DFT results

Mg<sub>3</sub>Cu<sub>8</sub>In intermetallic (space group Cm) | r2SCAN | N(E) within ~0.4 eV of E<sub>F</sub> 0.381 states/eV per atom
Fe<sub>5</sub>Al<sub>2</sub>Si (iron aluminum silicide) (space group Fmmm), neutral silicon-on-iron antisite (14-fold site), 32-atom cell | LDA (remark: doubtful: the average over energy may be far from the value at the Fermi level itself, and can even change the other way) | N(E) within ~0.4 eV of E<sub>F</sub> 0.879 states/eV per atom
Y<sub>4</sub>Si<sub>3</sub>Ge<sub>3</sub> (space group Cm) | mBEEF | N(E) within ~0.4 eV of E<sub>F</sub> 0.323 states/eV per atom
RhB (space group P63/mmc) | LDA | N(E) within ~0.4 eV of E<sub>F</sub> 0.133 states/eV per atom
Mg<sub>2</sub>HfIn intermetallic (space group P4/mmm), germanium on the indium site, 1 in 8 | r2SCAN | N(E) within ~0.4 eV of E<sub>F</sub> 0.401 states/eV per atom
Ge<sub>3</sub>BiGaTe<sub>6</sub> (space group Cm), neutral copper at an interstitial site, 33-atom cell | rVV10 | N(E) within ~0.4 eV of E<sub>F</sub> 0.363 states/eV per atom
Ti<sub>10</sub>CuSb<sub>5</sub> (titanium copper antimonide) (space group C2), neutral copper-on-titanium antisite (6-fold site), 32-atom cell | r2SCAN | N(E) within ~0.4 eV of E<sub>F</sub> 0.856 states/eV per atom
Sn<sub>3</sub>Ge<sub>5</sub> (tin germanide) (space group Fmm2) | HSE06 | N(E) within ~0.4 eV of E<sub>F</sub> 0.038 states/eV per atom
TaIr intermetallic (space group Pmma), scandium on the tantalum site (site 2 of 2), 1 in 12 | r2SCAN | N(E) within ~0.4 eV of E<sub>F</sub> 0.716 states/eV per atom
V<sub>2</sub>CS (space group R-3m) | r2SCAN | N(E) within ~0.4 eV of E<sub>F</sub> 0.663 states/eV per atom
Hf<sub>9</sub>In<sub>2</sub>Ga<sub>25</sub> intermetallic (space group Imm2), middle pair | r2SCAN | N(E) within ~0.4 eV of E<sub>F</sub> 0.254 states/eV per atom | pair interaction energy (negative = attractive) -0.058 eV
Li<sub>2</sub>MgRuO<sub>4</sub> (lithium magnesium ruthenium oxide) (space group P2/m), neutral ruthenium monovacancy, 32-atom cell | PBEsol | N(E) within ~0.4 eV of E<sub>F</sub> 0.304 states/eV per atom | DOS spin polarization near E<sub>F</sub> 37.03 % | net μ<sub>spin</sub> per cell 7.922 Bohr magnetons | maximum atom-resolved spin moment 1.543 Bohr magnetons